## RaSrGa4O8 (Imm2, orthorhombic)
r2SCAN shifted to the HSE06 gap results
direct absorption onset at α = 1 μm⁻¹: 4.87 eV
calculated E_onset − E_g: 0.04 eV
direct absorption onset at α = 10 μm⁻¹: 5.43 eV
absorption coefficient at 589 nm from direct transitions: 0.00 per μm
ideal solar cell efficiency for a 0.5 μm thick absorber with direct absorption only: 0.0 %

## K4P2S6·4H2O (P2_1/c, monoclinic)
r2SCAN shifted to the HSE06 gap results
direct absorption onset at α = 1 μm⁻¹: 4.33 eV
calculated E_onset − E_g: 0.28 eV
direct absorption onset at α = 10 μm⁻¹: 4.66 eV
absorption coefficient at 589 nm from direct transitions: 0.00 per μm
ideal solar cell efficiency for a 0.5 μm thick absorber with direct absorption only: 0.0 %

## LiCdWF8 (I-4, tetragonal)
r2SCAN+U shifted to the HSE06 gap results
direct absorption onset at α = 1 μm⁻¹: 4.85 eV
calculated E_onset − E_g: 1.65 eV
direct absorption onset at α = 10 μm⁻¹: 6.69 eV
absorption coefficient at 589 nm from direct transitions: 0.00 per μm
ideal solar cell efficiency for a 0.5 μm thick absorber with direct absorption only: 0.2 %

## C10H6CuN4O4 (P2_1/c, monoclinic)
r2SCAN+rVV10 shifted to the HSE06 gap results
direct absorption onset at α = 1 μm⁻¹: 4.14 eV
calculated E_onset − E_g: 0.48 eV
direct absorption onset at α = 10 μm⁻¹: 4.51 eV
absorption coefficient at 589 nm from direct transitions: 0.00 per μm
ideal solar cell efficiency for a 0.5 μm thick absorber with direct absorption only: 0.0 %

## Cu(SO2)2(PF6)2 (Fdd2, orthorhombic)
r2SCAN shifted to the HSE06 gap results
direct absorption onset at α = 1 μm⁻¹: 4.58 eV
calculated E_onset − E_g: 0.24 eV
direct absorption onset at α = 10 μm⁻¹: 4.67 eV
absorption coefficient at 589 nm from direct transitions: 0.00 per μm
ideal solar cell efficiency for a 0.5 μm thick absorber with direct absorption only: 0.0 %

## Mg4FeO5 (P-1)
r2SCAN+U shifted to the HSE06 gap results
direct absorption onset at α = 1 μm⁻¹: 3.87 eV
calculated E_onset − E_g: 0.44 eV
direct absorption onset at α = 10 μm⁻¹: 3.92 eV
absorption coefficient at 589 nm from direct transitions: 0.00 per μm
ideal solar cell efficiency for a 0.5 μm thick absorber with direct absorption only: 0.2 %

## C4H8N2O4 (Pbca, orthorhombic)
r2SCAN+rVV10 shifted to the HSE06 gap results
direct absorption onset at α = 1 μm⁻¹: 6.51 eV
calculated E_onset − E_g: 0.08 eV
direct absorption onset at α = 10 μm⁻¹: 6.69 eV
absorption coefficient at 589 nm from direct transitions: 0.00 per μm
ideal solar cell efficiency for a 0.5 μm thick absorber with direct absorption only: 0.0 %

## alpha-Bi(SeO3)Cl
r2SCAN shifted to the HSE06 gap with spin–orbit coupling results
direct absorption onset at α = 1 μm⁻¹: 4.17 eV
calculated E_onset − E_g: 0.08 eV
direct absorption onset at α = 10 μm⁻¹: 4.31 eV
absorption coefficient at 589 nm from direct transitions: 0.00 per μm
ideal solar cell efficiency for a 0.5 μm thick absorber with direct absorption only: 0.0 %

## C2H12B2N2 (P2_1/c, monoclinic)
r2SCAN+rVV10 shifted to the HSE06 gap results
direct absorption onset at α = 1 μm⁻¹: 7.91 eV
calculated E_onset − E_g: 0.29 eV
direct absorption onset at α = 10 μm⁻¹: 8.05 eV
absorption coefficient at 589 nm from direct transitions: 0.00 per μm
ideal solar cell efficiency for a 0.5 μm thick absorber with direct absorption only: 0.0 %

## RbCuGa2Br8 (P-3, trigonal)
r2SCAN+rVV10 shifted to the HSE06 gap results
direct absorption onset at α = 1 μm⁻¹: 3.61 eV
calculated E_onset − E_g: 0.49 eV
direct absorption onset at α = 10 μm⁻¹: 3.91 eV
absorption coefficient at 589 nm from direct transitions: 0.00 per μm
ideal solar cell efficiency for a 0.5 μm thick absorber with direct absorption only: 1.2 %

## C3H6N2O (I4_1/a, tetragonal)
r2SCAN+rVV10 shifted to the HSE06 gap results
direct absorption onset at α = 1 μm⁻¹: 6.65 eV
calculated E_onset − E_g: 0.09 eV
direct absorption onset at α = 10 μm⁻¹: 6.80 eV
absorption coefficient at 589 nm from direct transitions: 0.00 per μm
ideal solar cell efficiency for a 0.5 μm thick absorber with direct absorption only: 0.0 %

## NiU2O6 (P321, trigonal)
r2SCAN+U shifted to the HSE06 gap results
direct absorption onset at α = 1 μm⁻¹: 3.85 eV
calculated E_onset − E_g: 0.21 eV
direct absorption onset at α = 10 μm⁻¹: 4.61 eV
absorption coefficient at 589 nm from direct transitions: 0.00 per μm
ideal solar cell efficiency for a 0.5 μm thick absorber with direct absorption only: 0.2 %

## NiCo3F8 (P1, triclinic)
r2SCAN+U shifted to the HSE06 gap results
direct absorption onset at α = 1 μm⁻¹: 5.18 eV
calculated E_onset − E_g: 0.29 eV
direct absorption onset at α = 10 μm⁻¹: 6.44 eV
absorption coefficient at 589 nm from direct transitions: 0.00 per μm
ideal solar cell efficiency for a 0.5 μm thick absorber with direct absorption only: 0.0 %

## KTlSr2Br6 (R3, rhombohedral)
r2SCAN+rVV10 shifted to the HSE06 gap results
direct absorption onset at α = 1 μm⁻¹: 5.07 eV
calculated E_onset − E_g: 0.03 eV
direct absorption onset at α = 10 μm⁻¹: 5.46 eV
absorption coefficient at 589 nm from direct transitions: 0.00 per μm
ideal solar cell efficiency for a 0.5 μm thick absorber with direct absorption only: 0.0 %

## NaAgReCl6 (P-31c, trigonal)
r2SCAN+rVV10 shifted to the HSE06 gap results
direct absorption onset at α = 1 μm⁻¹: 2.86 eV
calculated E_onset − E_g: 0.11 eV
direct absorption onset at α = 10 μm⁻¹: 3.19 eV
absorption coefficient at 589 nm from direct transitions: 0.00 per μm
ideal solar cell efficiency for a 0.5 μm thick absorber with direct absorption only: 6.2 %

## Sr2GeS4 (Ama2, orthorhombic)
r2SCAN+rVV10 shifted to the HSE06 gap results
direct absorption onset at α = 1 μm⁻¹: 4.33 eV
calculated E_onset − E_g: 0.58 eV
direct absorption onset at α = 10 μm⁻¹: 4.44 eV
absorption coefficient at 589 nm from direct transitions: 0.00 per μm
ideal solar cell efficiency for a 0.5 μm thick absorber with direct absorption only: 0.0 %

## C4H14N2O16Se6Zn2 (P-1)
r2SCAN+rVV10 shifted to the HSE06 gap results
direct absorption onset at α = 1 μm⁻¹: 5.28 eV
calculated E_onset − E_g: 0.07 eV
direct absorption onset at α = 10 μm⁻¹: 5.64 eV
absorption coefficient at 589 nm from direct transitions: 0.00 per μm
ideal solar cell efficiency for a 0.5 μm thick absorber with direct absorption only: 0.0 %

## C8H20AuF6N4P (C2/m)
r2SCAN+rVV10 shifted to the HSE06 gap results
direct absorption onset at α = 1 μm⁻¹: 4.78 eV
calculated E_onset − E_g: 0.12 eV
direct absorption onset at α = 10 μm⁻¹: 4.79 eV
absorption coefficient at 589 nm from direct transitions: 0.00 per μm
ideal solar cell efficiency for a 0.5 μm thick absorber with direct absorption only: 0.0 %

## Li2InIO6 (R3, rhombohedral)
r2SCAN shifted to the HSE06 gap results
direct absorption onset at α = 1 μm⁻¹: 3.97 eV
calculated E_onset − E_g: 0.51 eV
direct absorption onset at α = 10 μm⁻¹: 4.69 eV
absorption coefficient at 589 nm from direct transitions: 0.00 per μm
ideal solar cell efficiency for a 0.5 μm thick absorber with direct absorption only: 0.3 %

## Li4Br3Cl (Pmn2_1, orthorhombic)
r2SCAN shifted to the HSE06 gap results
direct absorption onset at α = 1 μm⁻¹: 6.38 eV
calculated E_onset − E_g: 0.03 eV
direct absorption onset at α = 10 μm⁻¹: 6.97 eV
absorption coefficient at 589 nm from direct transitions: 0.00 per μm
ideal solar cell efficiency for a 0.5 μm thick absorber with direct absorption only: 0.0 %

## B3S3Br3 (P21/c)
r2SCAN+rVV10 shifted to the HSE06 gap results
direct absorption onset at α = 1 μm⁻¹: 4.63 eV
calculated E_onset − E_g: 0.22 eV
direct absorption onset at α = 10 μm⁻¹: 4.78 eV
absorption coefficient at 589 nm from direct transitions: 0.00 per μm
ideal solar cell efficiency for a 0.5 μm thick absorber with direct absorption only: 0.0 %

## Li8ZrO6 (R-3, rhombohedral)
r2SCAN shifted to the HSE06 gap results
direct absorption onset at α = 1 μm⁻¹: 6.93 eV
calculated E_onset − E_g: 0.28 eV
direct absorption onset at α = 10 μm⁻¹: 7.02 eV
absorption coefficient at 589 nm from direct transitions: 0.00 per μm
ideal solar cell efficiency for a 0.5 μm thick absorber with direct absorption only: 0.0 %

## hafnium(IV) oxide (Pbcn, orthorhombic)
r2SCAN shifted to the HSE06 gap results
direct absorption onset at α = 1 μm⁻¹: 6.38 eV
calculated E_onset − E_g: 0.46 eV
direct absorption onset at α = 10 μm⁻¹: 6.73 eV
absorption coefficient at 589 nm from direct transitions: 0.00 per μm
ideal solar cell efficiency for a 0.5 μm thick absorber with direct absorption only: 0.0 %

## NH4Fe(SO4)2·2H2O (P1)
r2SCAN+U+rVV10 shifted to the HSE06 gap results
direct absorption onset at α = 1 μm⁻¹: 3.64 eV
calculated E_onset − E_g: 0.25 eV
direct absorption onset at α = 10 μm⁻¹: 3.87 eV
absorption coefficient at 589 nm from direct transitions: 0.00 per μm
ideal solar cell efficiency for a 0.5 μm thick absorber with direct absorption only: 0.8 %